Task: estimate the r2SCAN result for Ti(Nb) (site 1 of 3) in Nb5WC2N4 (space group Imm2) (1 in 10).
Answer: lattice constant a 2.958 Å, lattice constant b 17.09 Å, lattice constant c 5.125 Å, mean distance from the doped site to its 6 nearest neighbours 2.221 Å and change in volume per atom -0.788 %

Q: What does r2SCAN give for Y8CP3Se3 (space group R-3m)?
A: The lattice constant a is 7.937 Å and the lattice constant c is 19.86 Å.

Task: estimate the r2SCAN result for Ta8B15P (space group P-6m2).
Answer: lattice constant a 6.244 Å and lattice constant c 6.731 Å

Q: What does HSE06 give for fergusonite LuTaO4 (space group C2/c)?
A: The lattice constant a is 6.912 Å, the lattice constant b is 10.86 Å, the lattice constant c is 5.022 Å and the β of the conventional cell is 130.8 °.

Task: estimate the r2SCAN result for Cl substituting for O (next to 2 Ir and 1 W) in IrWO5 (space group Amm2) (1 in 20).
Answer: lattice constant a 3.761 Å, lattice constant b 3.932 Å, lattice constant c 12.50 Å and change in volume per atom 1.624 %

Task: estimate the r2SCAN result for the Sc-Ir-Ag compound Sc4IrAg3 (space group R-3m).
Answer: lattice constant a 4.757 Å and lattice constant c 23.32 Å

Q: What does r2SCAN give for SrNiCuSi (space group P-6m2)?
A: The lattice constant a is 4.066 Å and the lattice constant c is 10.55 Å.

Task: estimate the r2SCAN result for Li(Cd) in chalcopyrite CdSnAs2 (1 in 8) (remark: doubtful: the k-mesh, or the interpolation on it, may be too coarse).
Answer: lattice constant a 6.147 Å, lattice constant c 11.87 Å and change in volume per atom -1.551 %

Task: estimate the r2SCAN result for Sn substituting for Ga (site 1 of 2) in Ga2AlN3 (space group P31m) (1 in 12).
Answer: lattice constant a 5.508 Å, lattice constant c 5.185 Å, mean distance from the doped site to its 4 nearest neighbours 2.102 Å and change in volume per atom 2.722 %

Task: estimate the r2SCAN result for Se(As) in chalcopyrite CdSiAs2 (1 in 16).
Answer: lattice constant a 5.920 Å, lattice constant c 11.03 Å, mean distance from the doped site to its 4 nearest neighbours 2.615 Å and change in volume per atom 0.884 %

Q: What does r2SCAN give for Cd(Ag) (3-fold site) in Ca2RuAg3O6 (calcium ruthenium silver oxide) (space group C2/m) (1 in 9) (remark: not the ground state)?
A: The lattice constant a is 5.742 Å, the lattice constant b is 10.00 Å, the lattice constant c is 6.539 Å, the mean distance from the doped site to its 2 nearest neighbours is 2.042 Å and the change in volume per atom is 0.115 %.

Q: What does r2SCAN give for MgCd2HgTe4 (magnesium cadmium mercury telluride) (space group I-4)?
A: The lattice constant a is 6.569 Å and the lattice constant c is 12.97 Å.

Task: estimate the r2SCAN result for the Au-Ag-Pd-In compound AuAgPd2In (space group Cm).
Answer: lattice constant a 5.159 Å, lattice constant b 2.984 Å, lattice constant c 11.40 Å, density 12.10 g/cm³, mean distance to the nearest neighbour 2.783 Å and mean distance from Au to its 12 nearest neighbours 2.900 Å

Q: What does r2SCAN give for the Ni-Cu-Sn-Pb compound Ni6Cu2SnPb11 (space group Pm)?
A: The lattice constant a is 7.629 Å, the lattice constant b is 4.376 Å, the lattice constant c is 13.12 Å, the density is 11.12 g/cm³, the mean distance to the nearest neighbour is 2.668 Å and the β of the conventional cell is 101.1 °.

Task: estimate the r2SCAN result for As(Se) in Zn3SSe2 (space group I-4m2) (1 in 10).
Answer: lattice constant a 3.925 Å, lattice constant c 16.85 Å, mean distance from the doped site to its 4 nearest neighbours 2.414 Å and change in volume per atom -0.051 %

Q: What does r2SCAN give for Sb substituting for Hf (12-fold site) in Hf5Te4 (space group I4/m) (1 in 15)?
A: The lattice constant a is 10.84 Å, the lattice constant c is 3.719 Å, the mean distance from the doped site to its 12 nearest neighbours is 3.155 Å and the change in volume per atom is 0.238 %.